DFT results

compound & case & method & remark & result \\
\hline
N at the (10-13)[1-210] symmetric tilt grain boundary in hcp Ru & one solute atom per 0.67 nm² & r2SCAN & not checked against measurements; the host has moments that may be an artifact & free-surface segregation energy from an interstitial site in bulk Ru (negative if bound) (solute at its most stable site on either fracture surface) -2.63 eV \\
N at the coincidence interface between Ru(0001) and bilayer graphene & one solute atom per 0.82 nm², matched at 13:16 surface cells, rotated by 13.9°, graphene strained by -1% and -1% & r²SCAN+rVV10 & not checked against measurements; an idealized interface, with no sites tried inside the graphene; may not be fully relaxed & free-surface segregation energy from an interstitial site in bulk Ru (negative if bound) (solute on the graphene fracture surface) 2.67 eV \\